Calculated properties

crystal; space group; case; method; remark; result; measured
indium(III) arsenide (001); P42/mnm; film thickness 6.5 Å; DFT-r2SCAN; -; theoretical energy band gap 0.48 eV; bulk InAs (zincblende, F-43m): band gap = 0.35 eV (300 K)
CaFe2Si2; I4/mmm; Al substituting for Si, 1 in 10; DFT-r2SCAN; -; "density of states within about 0.4 eV of the Fermi energy 0.501 states/eV per atom; electron spin polarization in an energy window around EF 7.75 %; net μ_spin per cell 19.31 Bohr magnetons; maximum site-projected spin moment 2.221 Bohr magnetons"; -
ZrTiAg (100); I4mm; film thickness 9.3 Å; HSE12+SOC; -; theoretical energy band gap 0.00 eV; -
ordered Hg0.5Zn0.5S; Pm; neutral sulfur vacancy defect (site 6 of 6), 24-atom host supercell, chemical potentials taken from the elemental phases; DFT-HSE06; doubtful: it includes the strain energy of another functional's geometry; defect formation enthalpy ΔHf 2.02 eV; -
Hg3Zn2SeTe4; Imm2; -; DFT-HSE06; -; "theoretical largest Eg near the Fermi energy 0.542 eV; theoretical HOMO-LUMO energy gap ΔEHL 0.542 eV"; -
Cr5MnSi2; P-4m2; neutral manganese vacancy defect, 32-atom host supercell, chemical potentials taken from the elemental phases; DFT-r2SCAN; -; defect formation enthalpy ΔHf 2.01 eV; -
TiAlBr2Cl4; P-1; -; DFT-r2SCAN; -; theoretical energy band gap 0.51 eV; -
Ag2VPO6; C2/m; -; DD-r²SCANH; -; "theoretical largest Eg near the Fermi energy 3.333 eV; theoretical HOMO-LUMO energy gap ΔEHL 3.333 eV"; -
HfS2Cl2; -; sheet; DFT-HSE06; -; E_vac − E_CBM 3.95 eV; -
Au5Zn2Al2; C2/m; (001) surface, 10.4 Å film; HSE12s; -; theoretical energy band gap 0.00 eV; -
CaPd2InGa (100); P4/nmm; film thickness 4.3 Å; DFT-r2SCAN; doubtful; E_vac − EF 3.85 eV; -
Au2Zn3Sn2; P63/mmc; Ga substituting for Au (11-fold site), 1 in 12; DFT-r2SCAN; -; "lattice parameter a 4.480 angstrom; c-axis lattice parameter 15.97 angstrom; mean distance between the dopant and its 11 nearest neighbours 2.803 angstrom; atomic volume change ΔΩ/Ω0 0.115 %"; -
RuRh2Pt; I4/mmm; (100) surface, 9.5 Å film; DFT-r2SCAN; -; surface formation energy 2.71 J/m^2; -
Ba2PdO3; Immm; (001) surface, 13.2 Å film; DFT (LDA); -; E_vac − EF 2.59 eV; -
Ruddlesden-Popper Ba2ZrO4; I4/mmm; C substituting for O (next to 2 Zr), 1 in 20; r²SCAN+D3(BJ)-ATM; -; net μ_spin per cell 2 Bohr magnetons; -
Ca3Pt2In3 (10-10); P-62m; film thickness 19.1 Å; vdW-DF-cx; -; E_vac − EF 3.02 eV; -
orthorhombic MgGeN2; Pna21; Bi substituting for Ge, 1 in 8; DFT-r2SCAN; -; substitutional energy 4.34 eV; -
NdSeF; P4/nmm; -; DFT-r2SCAN; -; V/N 19.3 Å³/atom; -
InAl3B4As8; Cm; neutral arsenic vacancy defect (site 1 of 8), 48-atom host supercell, chemical potentials taken from the elemental phases; DFT-HSE06; doubtful: it includes the strain energy of another functional's geometry; defect formation enthalpy ΔHf 1.71 eV; -
Hf3Pt2Ag3; P-62m; -; DFT-HSE06; -; bulk modulus B0 134 GPa; -
ScSbO4; I41md; neutral scandium on the antimony site, 24-atom host supercell, chemical potentials taken from the elemental phases; DFT-r2SCAN; -; defect formation enthalpy ΔHf -1.72 eV; -
ScSbS; P4/nmm; -; DFT-PBEsol; doubtful; density of states within about 0.4 eV of the Fermi energy 0.084 states/eV per atom; -
ordered Ge0.8Si0.2; I41/amd; neutral silicon vacancy defect, supercell of 50 atoms; B3LYP; doubtful; net μ_spin per cell 2 Bohr magnetons; -
MgIrP; P21/c; -; DFT-r2SCAN; -; V/N 15.5 Å³/atom; -
Y4Ga2N (001); I4/mmm; film thickness 14.8 Å; DFT-HSE06; -; theoretical energy band gap 0.00 eV; -
YZr2Ga (110); Cmcm; film thickness 8.3 Å; DFT-r2SCAN; -; E_vac − EF 3.15 eV; -
Ti6O; P-31c; substitutional selenium impurity at the oxygen site, on 1 of 6 sublattice sites; MACE-MPA-0 (machine-learned potential); -; substitutional energy 5.48 eV; -
Li4SrAs2 (11-20); R-3m; film thickness 10.9 Å; mBEEF; -; ionization potential 4.15 eV; -
WMo2AlN4; P3m1; neutral hydrogen at an interstitial site, 32-atom host supercell, chemical potentials taken from the elemental phases; optPBE-vdW; doubtful: it includes the strain energy of another functional's geometry; defect formation enthalpy ΔHf -0.28 eV; -
Pd2Au2Bi; P4/mbm; (100) surface, 10.8 Å film; r²SCAN+SOC; doubtful: it includes the strain energy of another functional's geometry; surface formation energy 0.95 J/m^2; -
Y2Ni4AlSi3; C222; substitutional bismuth impurity at the silicon site (4-fold site), on 1 of 9 sublattice sites; DFT (LDA); -; density of states within about 0.4 eV of the Fermi energy 0.585 states/eV per atom; -
Ni8N (111); Fm-3m; film thickness 16.4 Å; DFT-r2SCAN; -; "density of states within about 0.2 eV of the Fermi energy 1.182 states/eV per atom; electron spin polarization in an energy window around EF -51.68 %; maximum site-projected spin moment 1.009 Bohr magnetons"; -